{"formula": "monoclinic Ba₂S₅Se", "sg": "C2, no. 5", "xc": "DSH+SOC", "calculated VBM–CBM gap [eV]": 2.57}